Computed values

crystal  case  functional  remark  solution energy at the easiest hop's saddle (against bulk In) [eV]
In atom dissolved interstitially in amorphous Ta40W35Si25  starting positions at the largest voids, after relaxation, mean over sites  RPBE on r2SCAN geometries  the same calculation in r2SCAN missed its lab check; a learned potential made the glass; some hops end in hardly any well; an estimate, as the glass settled further at some sites; single hops understate the barrier to diffusion  3.72